First-principles data

compound	space group	system	functional	remark	result
Ge7C	P3m1	(11-20) surface, 5.7 Å film	r²SCAN	-	average DOS within approximately ±0.2 eV of the Fermi level 0.187 states/eV per atom
ZrTe2	P-3m1	sheet, 2 layers	PBE+D3(BJ)	-	average DOS within approximately ±0.2 eV of the Fermi level 0.318 states/eV per atom
(001)-oriented orthorhombic HfNb₂CN₂ surface	Immm, #71	14.1-Å-thick slab	PBE	-	average DOS within approximately ±0.2 eV of the Fermi level 0.371 states/eV per atom
Ni3Sn	Pmmn	-	LDA	doubtful	average DOS within approximately ±0.2 eV of the Fermi level 0.639 states/eV per atom
rhombohedral TiTa₃C₃ (titanium tantalum carbide)	R3m, #160	(11-20) surface plane, 6.1-Å-thick slab	LDA	-	average DOS within approximately ±0.2 eV of the Fermi level 0.669 states/eV per atom
AgCu2Sn	Ama2	(100) surface, 6.7 Å film	PBE	-	average DOS within approximately ±0.2 eV of the Fermi level 0.402 states/eV per atom
monoclinic HfPtS₂Te₂	Pm, #6	-	PBE+D3(BJ)	-	average DOS within approximately ±0.2 eV of the Fermi level 0.189 states/eV per atom
tetragonal Na₂Au intermetallic	I4/mcm, #140	(101) surface plane, 4.3-Å-thick slab	vdW-DF-cx	-	average DOS within approximately ±0.2 eV of the Fermi level 0.341 states/eV per atom
face-centered cubic ruthenium	-	-	PBE	-	average DOS within approximately ±0.2 eV of the Fermi level 1.050 states/eV per atom; mean Fermi speed 6.963 10⁵ m/s
orthorhombic Ba₂Bi₃ intermetallic	Immm, #71	(010) surface plane, 11.7-Å-thick slab	revPBE+D3(BJ)	-	average DOS within approximately ±0.2 eV of the Fermi level 0.460 states/eV per atom
Sr2VO4	-	(001) film, about 13 Å thick, with Ba for the outermost Sr	LDA	-	average DOS within approximately ±0.2 eV of the Fermi level 0.324 states/eV per atom; spin polarization ratio near the Fermi energy 80.32 %; maximum local spin moment 0.650 Bohr magnetons
Co2CdSi	P4/mmm	(110) surface, 7.9 Å film	PBE	-	average DOS within approximately ±0.2 eV of the Fermi level 1.166 states/eV per atom